MoTe (P63/m) by r2SCAN -> density 6.37 g/cm³, E_compound − E_competing phases -12 meV atom⁻¹, cohesive energy E_c 4.23 eV/atom
Zr8TiNbZn2Sb4 (C2) by r²SCAN+rVV10 -> compression modulus 119 GPa
titanium germanide (Ti5Ge4) (Pnma), (101) surface plane by r2SCAN -> surface energy γ 1.70 J/m2
FrLiAl4Sb2Te4 (C2) by r²SCAN+D4 -> mean atomic volume 32.7 A^3/atom
BiSbSiO6 (P312), F atom occupying an O lattice site (FO) by the study of a defect in HSE06 (with r²SCAN's lattice and size correction) -> dopant donor ionisation energy from the conduction-band edge calculated with HSE06 1.17 eV, defect acceptor charge transition level (CTL) relative to E_V from the HSE06 hybrid functional 3.03 eV, HSE06 trap depth of the deepest defect level, relative to the nearest band edge 1.17 eV
Hf3GeO8 (P-43m) by HSE06 -> calculated direct band gap 6.15 eV, calculated fundamental gap including spin–orbit effects 6.13 eV
pyrochlore Y2Ge2O7 (Fd-3m) by PBEsol -> density 5.94 g/cm³, E_compound − E_competing phases -58 meV atom⁻¹
copper magnesium tin telluride (Cu2MgSnTe4) (I-42m), interstitial H atom (H_i) by r²SCAN+rVV10 -> relaxation volume of one H interstitial -1.8 Å³, ΔM_tot of the cell on adding one H atom 0.00 Bohr magnetons